Simulation summary

Within DFT (r2SCAN), In₂Ir₂CoFeTi₂ (space group P4̄m2, No. 115) is found to have a 5d orbital population per Ir atom (occupied states) of 8.1, a centroid of the occupied Ir 5d PDOS (E_F = 0) of -3.01 eV, a 5s orbital population per In atom (occupied states) of 1.2, a centroid of the occupied In 5s PDOS (E_F = 0) of -6.99 eV, a 5p orbital population per In atom (occupied states) of 2.6 and a centroid of the occupied In 5p PDOS (E_F = 0) of -3.59 eV.